DFT results

V3SbO10 [P1] was studied in r²SCAN+rVV10, where its net magnetization equals 0.0 Bohr magnetons per atom.
TlYO₃ [Ibca] was studied in DFT (r2SCAN), where its E_form equals -2.3 eV per atom.